| formula | space group | theory | result |
|---|---|---|---|
| Ge2Te3 | C2/m | HSE06 hybrid DFT | computed bandgap energy 1.17 eV |
| orthorhombic Y2FeSbO7 | Imma, #74 | r2SCAN (on a learned potential's structures, which DFT didn't relax again where its forces were small, with any size correction from that potential's own relaxations) | migration barrier E_m for 3D O diffusion by the vacancy mechanism 2.25 eV |